First-principles data

With r²SCAN+SOC, we obtain for Cd4MgZnSe5Te (space group Cm) (-3% biaxial strain in the (001) plane) a calculated band gap of 1.03 eV.

With LDA (VWN), we obtain for Ba6Se3TeS2 (space group C2/m) a calculated band gap of 1.74 eV.

Calculations on ZrNi4Ag (space group F-43m) (-1.2% biaxial strain in the (001) plane) with HSE06 yield a calculated band gap of 0.00 eV.

Calculations on rhombohedral PdPtH₆ (space group R-3) (+1.6% biaxial strain in the (10-10) plane, other dimensions held) with PBEsol yield a calculated band gap of 0.00 eV.

With optB86b-vdW, we obtain for CaRu2GeAs (space group I4mm) (on the lattice of SrRu2GeAs) a calculated band gap of 0.00 eV.

In experiments on In0.5Ga0.5P (alloy) at ambient pressure, the band gap is 1.99 eV (13 K, direct). Calculations on trigonal InGaP₂ (space group P3m1) (at 1.5 GPa) with LDA (VWN) yield a calculated band gap of 0.54 eV.

Calculations on CaAl2B2O7 (space group R32) (at 2 GPa) with PBEsol yield a calculated band gap of 4.85 eV.

As measured, unstrained ZnAs2 (P21/c) has a band gap of 0.92 eV. Calculations on ZnAs2 (space group P-3m1) (on the lattice of HgAs2) with HISS+SOC yield a calculated band gap of 0.00 eV.